Computed values

According to r2SCAN+rVV10, β-thallium(I) tellurite has a C46 of 1.6 GPa.

According to r2SCAN+rVV10, C4H10K2O12P4Zn2 (space group P-1) has a C45 of -1.5 GPa, a C46 of -0.6 GPa and a C56 of 0.1 GPa.

According to r2SCAN+U, orthorhombic Na2SrVO(PO4)2 (space group Pnma) has a C44 of 46.8 GPa, a C55 of 55.3 GPa and a C66 of 48.3 GPa.

At the r2SCAN+rVV10 level, monoclinic TiAsSe4 (space group C2/m) shows a C46 of -15.7 GPa.

At the r2SCAN meta-GGA level, CoFeTi4S8 (space group P-1) shows a C11 of 142 GPa, a C12 of 41.7 GPa, a C13 of 34.5 GPa, a C22 of 141 GPa, a C23 of 43.9 GPa and a C33 of 154 GPa.

At the r2SCAN+U level, perovskite NaCoF3 shows a C44 of 26.9 GPa, a C55 of 37.9 GPa and a C66 of 31.8 GPa.

At the r2SCAN meta-GGA level, monoclinic MgZn2TeO6 (space group C2/c) shows a C11 of 222 GPa, a C12 of 101 GPa, a C13 of 99.4 GPa, a C22 of 256 GPa, a C23 of 94.9 GPa and a C33 of 255 GPa.

At the r2SCAN meta-GGA level, orthorhombic V2PdPt (space group Cmmm) shows a C11 of 375 GPa, a C12 of 148 GPa, a C13 of 27.0 GPa, a C22 of 338 GPa, a C23 of 150 GPa and a C33 of 382 GPa.

At the r2SCAN meta-GGA level, monoclinic Ca2VN3 (space group C2/c) shows a C46 of -9.3 GPa.

According to r2SCAN meta-GGA, monoclinic Li4ScOsO6 (space group C2) has a C11 of 232 GPa, a C12 of 61.5 GPa, a C13 of 38.7 GPa, a C22 of 224 GPa, a C23 of 34.6 GPa and a C33 of 189 GPa.

According to r2SCAN+U, orthorhombic BaY2NiO5 (space group Immm) has a C11 of 288 GPa, a C12 of 54.0 GPa, a C13 of 115 GPa, a C22 of 281 GPa, a C23 of 69.9 GPa and a C33 of 251 GPa.

According to r2SCAN meta-GGA, orthorhombic BaEr2S4 (space group Pnma) has a C44 of 43.0 GPa, a C55 of 31.7 GPa and a C66 of 36.5 GPa.